According to B3LYP-D4/C-PCM with no outer waters, [Al(OH)2(H2O)3]⁺ dissolved in water (trig. bipyramidal, 2S + 1 = 1) has an Al–O(hydroxo) bond length of 1.745 Å, a shortest Al–O(water) distance of 1.895 Å and a longest Al–OH2 bond length of 1.976 Å.